Computed values

compound & method & remark & result \\
\hline
the gas-phase reaction SiHMe(OEt)2 + NH3 → SiH(NH2)(OEt)2 + CH4 & transition-state theory on ωB97M(2)//PBE0-D3(BJ) & not checked against measurements; the barrier from the reactants' complex may be much higher & log10 of the pseudo-first-order rate constant in s⁻¹ at 100 Pa of co-reactant and 200 °C -21.2; log10 of the pseudo-first-order rate constant in s⁻¹ at 100 Pa of co-reactant and 300 °C -17.3; log10 of the pseudo-first-order rate constant in s⁻¹ at 100 Pa of co-reactant and 400 °C -14.5 \\
gas-phase reaction Hf(NEt2)4 + HF → HfF(NEt2)3 + HNEt2 & transition-state theory on r2SCAN-D4//PBE0-D3(BJ) & not checked against measurements; the reactants first form a complex; the barrier from the reactants' complex may be much higher; at the collision or kT/h limit & log10 of the pseudo-first-order rate constant in s⁻¹ at 100 Pa of co-reactant and 200 °C 6.9 \\
gas-phase reaction SiH(NMe2)3 + NH3 → Si(NH2)(NMe2)3 + H2 & transition-state theory on ωB97M-V//PBE0-D3(BJ) & not checked against measurements; the barrier from the reactants' complex may be much higher & log10 of the pseudo-first-order rate constant in s⁻¹ at 100 Pa of co-reactant and 200 °C -16.8; log10 of the pseudo-first-order rate constant in s⁻¹ at 100 Pa of co-reactant and 300 °C -13.5; log10 of the pseudo-first-order rate constant in s⁻¹ at 100 Pa of co-reactant and 400 °C -11.1 \\
gas-phase reaction Hf(OMe)4 + HF → HfF(OMe)3 + MeOH & transition-state theory on ωB97M-V//PBE0-D3(BJ) & not checked against measurements; the reactants first form a complex; the barrier from the reactants' complex may be much higher & log10 of the pseudo-first-order rate constant in s⁻¹ at 100 Pa of co-reactant and 400 °C 6.5 \\